r2SCAN predicts that the (0001) surface of Cr2GaN [P63/mmc] (ending in half a plane of Ga over Cr) has a work function of 4.64 eV.